First-principles data

[GGA-PBEsol] ZnS (zinc(II) sulfide) (space group P6_3/mmc, no. 194): energy difference ΔE with respect to the zincblende phase = 293.8 meV per atom